DFT results

Compound; Symmetry; System; Functional; Remark; Result
(10-10) surface of fluorinated wurtzite-type ZnO, 11.9 F atoms/nm²; -; ligand transfer F* + TaCl5 → Cl* + TaFCl4, which hands Cl to a top Zn atom (originally bonded to 4 F and 1 O), surface area of 1.34 nm² per cell; RPBE//r²SCAN+rVV10; "r2SCAN+rVV10 missed its lab check on barriers; a higher saddle may lie on the way; a lower path may exist; a more strongly bound state lies off this path; the surface is metastable, as it has a lower form"; overall barrier (largest rise from any state to a later one, desorption included) 0.04 eV
amorphous In-Ga-Zn-O (In:Ga:Zn = 1:4:1); -; "O atom (bonded to 1 In and 2 Ga; to 2 Ga and 1 Zn without the defect; 2.51 Å from the defect) at an O vacancy (charge +2; the missing O was bonded to 1 In and 2 Ga; nearest metals Ga at 2.1 Å, In at 2.1 Å, Ga at 2.6 Å, Ga at 3.0 Å and In at 3.5 Å)"; LAK on r²SCAN geometries; "such values missed their lab check; a learned potential made the glass"; quadrupole coupling C_Q of ¹⁷O -3.85 MHz
wurtzite GaN; P63mc; Be on Ga's site next to Sn on Ga's site, in its lowest form at each charge; DD-r²SCAN; not checked against measurements; "relaxation volume (charge 0) -0.8 Å³; slope of the formation energy with tensile biaxial strain in the (001) plane (charge 0) 11 meV/%; slope of the formation energy with tensile strain under uniaxial stress along [100] (charge 0, minimum over orientations) 2 meV/%; slope of the formation energy with tensile strain under uniaxial stress along [100] (charge 0, maximum over orientations) 7 meV/%"
antiparallel (AP) bilayer with MgBr2 above SnSe2 in the sliding transition from initial AbC AcB to final AbC BaC stacking; -; stacking sequence read from the bottom up, capital letters denote anions, lattice-matched by strain; r²SCAN+rVV10; not checked against measurements; "sliding barrier (out of AbC AcB stacking) 12.46 meV per unit cell; sliding barrier per area (out of AbC AcB stacking) 0.988 meV/Å²; sliding barrier (out of AbC BaC stacking) 11.65 meV per unit cell; peak interlayer shear stress (out of AbC AcB stacking) 221 MPa"
α-Al2O3; R-3c; Ca on Al's site next to Zr on Al's site, charge -1, spin 1/2, about C3 symmetry, nucleus: Zr with 6 O at 2.07 to 2.14 Å, part of the defect and with the most spin; HSE; "hardly checked against measurements for such a metal; much of the isotropic part may be the PAW potential's error; the isotropic part is numerically unsure by about 3 MHz; the orbital term is left out, and may be large; the isotropic part lacks core polarization"; "principal ⁹¹Zr hyperfine value (smallest in size) 27.5 MHz; principal ⁹¹Zr hyperfine value (middle in size) 89.0 MHz; principal ⁹¹Zr hyperfine value (largest in size) 89.0 MHz"
CHC(O)O* + O* -> CC(O)O* + OH* on Rh (100); -; -; harmonic transition-state theory on optB88-vdW//rev-vdW-DF2; the same calculation in rev-vdW-DF2 missed its lab check on barriers; "log10 of the forward rate constant in s⁻¹ (200 °C, per site at unit coverages) 4.4; log10 of the forward rate constant in s⁻¹ (300 °C, per site at unit coverages) 5.8; log10 of the forward rate constant in s⁻¹ (400 °C, per site at unit coverages) 6.8; log10 of the backward rate constant in s⁻¹ (300 °C, per site at unit coverages) 6.3"
the gas-phase abstraction SiH3N(CH3)2 + NH2 → SiH3N(CH2)(CH3) + NH3; -; -; transition-state theory with Eckart tunneling on PW6B95-D3(BJ)//ωB97X-D3(BJ); -; "log10 of the rate constant in cm³ molecule⁻¹ s⁻¹ (100 °C, high-pressure limit) -13.5; log10 of the rate constant in cm³ molecule⁻¹ s⁻¹ (200 °C, high-pressure limit) -13.4; log10 of the rate constant in cm³ molecule⁻¹ s⁻¹ (300 °C, high-pressure limit) -13.3; log10 of the rate constant in cm³ molecule⁻¹ s⁻¹ (400 °C, high-pressure limit) -13.2"
amorphous In-Ga-Zn-O (In:Ga:Zn = 2:3:1); -; "O atom (bonded to 2 In and 1 Ga; to 3 In and 1 Ga without the defect; 2.95 Å from the defect) at interstitial H (charge +1; as a hydroxyl; nearest metals Ga at 2.4 Å, Ga at 2.5 Å, In at 2.7 Å, Ga at 2.9 Å and Ga at 3.0 Å)"; r²SCAN; "such values missed their lab check; a learned potential made the glass"; "quadrupole coupling C_Q of ¹⁷O 3.30 MHz; field-gradient asymmetry η 0.69"